DFT results

crystal, space group, functional, polycrystalline shear wave velocity [km/s], Debye temperature derived from elastic moduli [K]
ordered Cu₂Sn₀.₅Si₀.₅SeTe₂, Cm, PET-OMAD-S (machine-learned potential), 1.843, 210.9